compound & system & theory & remark & peak cross-section of the O K-edge absorption (1st of 3 peaks) [Mb] & peak cross-section of the O K-edge absorption (2nd of 3 peaks) [Mb] & peak cross-section of the O K-edge absorption (3rd of 3 peaks) [Mb] \\
\hline
amorphous InGaZnO$_{4}$ (a-InGaZnO$_{4}$) & O atom (neighbours Ga at 1.93 Å (which has 6 O), Zn at 1.94 Å (5 O), In at 2.07 Å (5 O)), melt-quench model no. 5, without defects, 1 eV smearing, energy calibration from the experimental ZnO peak position & r2SCAN with a full core hole & not checked against measurements; a learned potential made the glass & 1.16 & 0.71 & 0.39 \\